DFT results

| Crystal | Space group | Functional | Formation enthalpy [eV per atom] |
|---|---|---|---|
| Bi₃K₃Te₂SSe₃ | Cm | rMS-RPBEl | -0.67 |
| Cd₄Hg₂SeTe₅ | P3m1 | DFT (r2SCAN) | -0.46 |
| In₅ZrMg₂ | C222 | vdW-DF2 | 0.01 |
| TlCo₃Mn₂ | Cmmm | PET-OMat-S (machine-learned potential) | 0.25 |
| Cu₂MgSiS₃Se | Cm | r2SCAN+SOC | -0.80 |
| BaRu2Sn2 | I4/mmm | hybrid DFT (HSE06) | -0.31 |
| SnHgN₂ | I-42d | hybrid DFT (HSE06) | 0.60 |
| Pd3Al | P4/mbm | DFT (r2SCAN) | -0.65 |